{"formula": "AcCdInO4", "sg": "Pnnm", "xc": "r2SCAN meta-GGA", "enthalpy of formation [eV atom⁻¹]": -2.26}